Simulation summary

Task: estimate the RPBE result for a boron interstitial defect in Ni (Fm-3m) (ferromagnetic, energetically preferred site, B with 6 Ni neighbors).
Answer: minimum B-Ni distance 1.91 Å and distance from B to the nearest ideal Ni lattice site 1.78 Å